First-principles data

According to r²SCAN+rVV10 with HSE06 band edges, the cubic PbSe (100)/cubic BAs (110) heterointerface, lattice match 2 has a valence band offset ΔEv (positive if lower in BAs) of 0.114 eV and a conduction band offset ΔEc (positive if lower in BAs) of -1.33 eV. At the r²SCAN+rVV10 with HSE06 band edges level, the trigonal PtS2 (0001)/rhombohedral BaGeF6 (11-20) heterointerface shows a valence band offset ΔEv (positive if lower in BaGeF6) of 4.66 eV and a conduction band offset ΔEc (positive if lower in BaGeF6) of -2.69 eV. At the r²SCAN+rVV10 level, cubic InP (110) with a bcc Na (110) overlayer (remark: this method failed a lab check: work of separation) shows an interface separation energy of 1.13 J m⁻². According to r²SCAN+rVV10, Sr(001) on Ti-ended Ti2AlN(0001) (211 MAX structure) has a work of interfacial separation per unit area of 1.87 J m⁻², an interfacial work of adhesion (bounded above by 2γ of the metal) of 0.837 J m⁻², a wetting angle of 0 degrees and an equilibrium interfacial distance d0 of 2.94 Å.